DFT results

- interstitial F solute at the [001] Σ5 (210) symmetric tilt grain boundary in C1 NiSi2, one solute per 1.30 nm² of boundary area: DFT-PBEsol (remark: not checked against measurements) minimum segregation energy over all sites, referenced to an interstitial site in bulk NiSi2 (negative = attractive) -1.69 eV
- interstitial N at the Si-terminated NiSi2(111)/Ta-terminated WC-type TaN(0001) coincidence interface, 1 solute per 0.88 nm², 7:12 surface unit cell match, twist angle 10.9°, TaN strain -1% and -1%: DFT-PBEsol (remark: not checked against measurements; an idealized interface, with no sites tried inside the TaN) minimum segregation energy over all sites, referenced to an interstitial site in bulk NiSi2 (negative = attractive) -2.31 eV
- interstitial C at the coincidence interface of Si-terminated NiSi2(111) with Ti-terminated TiN(111), most stable interstitial site, one solute atom per 0.88 nm², matched at 7:12 surface cells, rotated by 10.9°, TiN strained by -2.8% and -2.8%: DFT-r2SCAN (remark: not checked against measurements; an idealized interface, with no sites tried inside the TiN) segregation energy from the NiSi2 lattice interior, interstitial reference site (negative = stable segregation) -2.39 eV